First-principles data

Ge$_{4}$Mo$_{3}$Si$_{4}$Ta in Pm, no. 6, As incorporated on the Si sublattice (next to 3 Ge, 3 Mo, 2 Si and 2 Ta), 1 in 8 by HISS -> average DOS within approximately ±0.4 eV of the Fermi level 0.117 states/eV per atom
CoGaPdTi in I$\bar{4}$m2, no. 119, Ge incorporated on the Ga sublattice, 1 in 8 by DFT (PBEsol) -> average DOS within approximately ±0.4 eV of the Fermi level 0.673 states/eV per atom
GaNiPtRh in F$\bar{4}$3m, no. 216, Cu incorporated on the Pt sublattice, 1 in 8 by r2SCAN meta-GGA -> average DOS within approximately ±0.4 eV of the Fermi level 0.658 states/eV per atom, spin polarization ratio near the Fermi energy -56.49 %, cell spin magnetic moment 8.467 μ_B, highest spin moment of any atom 0.900 μ_B
Al$_{3}$Ru$_{4}$Ti in I4/mmm, no. 139 by MS-B86bl -> average DOS within approximately ±0.4 eV of the Fermi level 0.670 states/eV per atom